[r2SCAN+rVV10] a single W adatom on bare CoSi2(111), ending in a Si-Co-Si trilayer: nearest Si neighbor distance at the minimum-energy binding site = 2.37 Å, perpendicular height over the clean surface's highest atom, in the most favorable site = 0.74 Å, Bader partial charge at the energetically preferred site = 0.28 e, Hirshfeld spin moment (absolute value) of the adsorbed atom at its global-minimum adsorption site = 0.00 μB